Calculated properties

At the LDA on PBEsol geometries level, randomly placed interstitial O atoms in hexagonal cobalt metal (space group P6₃/mmc) (6.2 per 100 lattice sites, begun with parallel moments) shows a magnetic moment magnitude averaged over atoms of 1.44 μB and a largest local magnetic moment magnitude of 1.68 μB.